1. WCrN (tungsten chromium nitride) (space group P4/nmm, tetragonal): PBEsol E_f -0.28 eV/atom
2. HfSn2S2Se4 (space group P3m1, trigonal): HSE06 (remark: doubtful: it includes the strain energy of another functional's geometry) E_f -0.77 eV/atom
3. BaPdSn2 (space group R-3m): r2SCAN E_f -0.74 eV/atom
4. intermetallic TaRhAuMn (space group I-4m2, tetragonal): r2SCAN E_f -0.31 eV/atom
5. TiMoCN (space group I-4m2, tetragonal): PET-MAD-S 1.6 (machine-learned potential) E_f -0.83 eV/atom
6. intermetallic LaAuPb (space group P6_3mc, hexagonal): PBEsol E_f -0.73 eV/atom
7. In4Al2AsBi5 (space group P3m1, trigonal): PET-MAD-S 1.6 (machine-learned potential) E_f -0.08 eV/atom
8. Li4CaN2 (lithium calcium nitride) (space group R-3m, rhombohedral): RPA@r²SCAN E_f -0.31 eV/atom
9. ScGe2SbSe5 (space group P3m1, trigonal): r2SCAN (remark: doubtful: it includes the strain energy of another functional's geometry) E_f -0.65 eV/atom
10. KYRuH6 (potassium yttrium ruthenium hydride) (space group F-43m, cubic): PBEsol E_f -0.45 eV/atom
11. Cd2Si2AsSb3 (space group C2): r²SCAN+rVV10 E_f 0.00 eV/atom
12. ZnSn2O5 (space group Cmcm): r2SCAN E_f -1.73 eV/atom
13. Sn2Ge5Si (space group R3m): optB88-vdW E_f 0.10 eV/atom
14. K2AcAlSe4 (potassium actinium aluminum selenide) (space group P2/m, monoclinic): MACE-MPA-0 (machine-learned potential) E_f -1.30 eV/atom
15. CdHf3N4 (cadmium hafnium nitride) (space group Pm-3m, cubic): OFR2 E_f -1.42 eV/atom
16. Zr3C2As (space group P6_3/mmc, hexagonal): HSE06 E_f -1.13 eV/atom
17. MoNi2Al (space group P4/mmm): BLYP E_f -0.33 eV/atom
18. Ir2Si (iridium silicide) (space group Fm-3m, cubic): PET-OMat-S (machine-learned potential) E_f -0.46 eV/atom
19. Sc2ZrN2 (scandium zirconium nitride) (space group R-3m, rhombohedral): MS0 (remark: doubtful: it includes the strain energy of another functional's geometry) E_f -1.56 eV/atom
20. K2ThI2Br4 (space group C2/m, monoclinic): LAK (remark: doubtful: it includes the strain energy of another functional's geometry) E_f -2.03 eV/atom
21. intermetallic ScZrRuIr (space group F-43m, cubic): MACE-MPA-0 (machine-learned potential) E_f -0.82 eV/atom
22. WN2 (space group P6422): PBEsol E_f -0.21 eV/atom
23. AlGaAsSb (space group R3m, rhombohedral): HSE06 (remark: doubtful: it includes the strain energy of another functional's geometry) E_f -0.35 eV/atom
24. PtPbSbO6 (space group P312, trigonal): HSE06 E_f -0.93 eV/atom